When a Si dangling bond (backed by three Si, a model of the Pb1 centre) (charge 0; spin moment 1 μB; 0.6 Å into the Si from the interface; nearest its centre are Si at 0.0 Å, Si at 2.3 Å and Si at 2.3 Å) in a stack of (001) silicon with a nitrided SiO2 dielectric is calculated with PBEsol on HSE06 geometries (remark: atoms' shifts narrowly missed their lab check; one small model of the interface), the defect-induced Si 2p core-level binding-energy shift without final-state effects, for an individual atom 3.6 Å from the defect centre is 0.02 eV, the defect-induced O 1s core-level binding-energy shift without final-state effects, for an individual atom 3.7 Å from the defect centre is 0.00 eV, the defect-induced Si 2p core-level binding-energy shift without final-state effects, for an individual atom 3.7 Å from the defect centre is 0.04 eV, the initial-state ΔBE(Si 2p) due to the defect (avg. of 3 atoms, 3.9 Å from defect center) is 0.00 eV, the defect-induced Si 2p core-level binding-energy shift without final-state effects, for an individual atom 4.0 Å from the defect centre is 0.00 eV and the defect-induced Si 2p core-level binding-energy shift without final-state effects, for an individual atom 4.1 Å from the defect centre is -0.01 eV.